Calculated properties

DFT-PBEsol run on TiNbVN₃ [P6̄m2, no. 187], P6̄m2-type order, 14% pairs of dissimilar atoms (remark: doubtful: it includes the strain energy of another functional's geometry) finished: energy of formation = -1.4 eV/atom